Simulation summary

Compound  Case  Method  Remark  Result
NO/NiSi2(111) (Si-terminated, Si precoverage 15.6 nm⁻²)  supercell area of 1.15 nm²  rev-vdW-DF2  the surface itself rearranges  closest N(ads)–Si(surf) contact 1.82 angstrom; closest O(ads)–Si(surf) contact 1.75 angstrom; adsorbate N–O bond length 1.46 angstrom
NF3/β-Si3N4(0001) (clean surface)  molecular adsorption, coverage 0.67 nm⁻²  r²SCAN+rVV10  the surface is metastable, as it has a lower form; at best metastable, as a reacted form is lower in r2SCAN+rVV10  shortest bond length between an N atom of the adsorbate and an Si atom of the surface 2.16 angstrom; maximum adsorption-induced F–N bond length change -0.038 angstrom